Computed values

Crystal & Symmetry & System & Theory & Remark & Result \\
\hline
MgYSn$_{2}$ & I$\bar{4}$2m, No. 121 & neutral $\mathrm{Mg_{Y}}$ (12-fold site), 32 atoms per supercell & HSE06 & - & density of states within about 0.4 eV of the Fermi level 0.230 states/eV per atom \\
HfTa$_{3}$C$_{4}$ & Cmmm, No. 65 & neutral $\mathrm{O_{i}}$, pure-element reservoirs, 32-atom supercell & HSE06 & doubtful: it includes the strain energy of another functional's geometry & formation energy 1.9 eV \\
CaNb$_{2}$IrPt & Fmm2, No. 42 & - & PBEsol & - & density 9.911 g/cm³; mean distance to the nearest neighbour 2.725 Å; mean distance from Ir to its 5 nearest neighbours 2.562 Å; mean distance from Pt to its 5 nearest neighbours 2.595 Å \\
ScIn$_{2}$N$_{3}$ (10$\bar{1}$0) surface & P$\bar{3}$m1, No. 164 & d$_{slab}$ = 11.3 Å & PBEsol & - & work function 5.1 eV \\